Simulation summary

compound  space group  case  functional  remark  result
RhPt3Al4  R3  Pd substituting for Pt, 1 in 12  DFT (r2SCAN)  -  a 6.869 Å; lattice parameter c 8.408 Å; mean dopant-site bond length (CN = 13) 2.781 Å; lattice volume change on a per-atom basis -0.060 %
GaIn$_8$Ca$_2$  Cmmm  Cd$_{\mathrm{In}}$ center (site 3 of 3), 1 out of 24  DFT (r2SCAN)  -  a 6.813 Å; unit-cell parameter b 6.790 Å; lattice parameter c 12.20 Å; mean dopant-site bond length (CN = 11) 3.217 Å; lattice volume change on a per-atom basis -0.636 %
Cd2ZnS3  Cm  P substituting for S (site 5 of 6), 1 in 18  DFT (r2SCAN)  -  a 15.07 Å; unit-cell parameter b 4.036 Å; lattice parameter c 9.573 Å; mean dopant-site bond length (CN = 4) 2.414 Å; lattice volume change on a per-atom basis 0.106 %
Fe3CoNi8  Cmmm  -  DFT (r2SCAN)  -  a 4.951 Å; unit-cell parameter b 14.86 Å; lattice parameter c 3.542 Å
Al$_4$NiCo$_2$Ru  C2  -  DFT (r2SCAN)  doubtful  a 5.759 Å; unit-cell parameter b 11.32 Å; lattice parameter c 2.949 Å
ZnRhCa  C2/m  Ga$_{\mathrm{Zn}}$ center, 1 out of 12  DFT (r2SCAN)  -  a 9.153 Å; unit-cell parameter b 5.282 Å; lattice parameter c 5.676 Å; mean dopant-site bond length (CN = 6) 2.625 Å; lattice volume change on a per-atom basis 0.138 %
Cu2ZnGeTe4  I-4  Sn substituting for Cu (site 1 of 2), 1 in 10  DFT (r2SCAN)  -  a 6.093 Å; lattice parameter c 12.16 Å; mean dopant-site bond length (CN = 4) 3.025 Å; lattice volume change on a per-atom basis 3.810 %
Mg4ScSe5  I4/mmm  -  DFT (r2SCAN)  -  a 3.857 Å; lattice parameter c 27.64 Å